Calculated properties

Hf2VCN2 (space group Imm2), -3% biaxial strain in the (010) plane; PET-OMAD-S (machine-learned potential) (remark: not the ground state); average volume per atom 10 Å^3/atom
HgI2-type ZnCl$_{2}$; PBE+D3(BJ); B$_{0}$ 19 GPa; vs observed: ZnCl2 (distorted CdI2 type): bulk modulus = 45 GPa (high-pressure phase)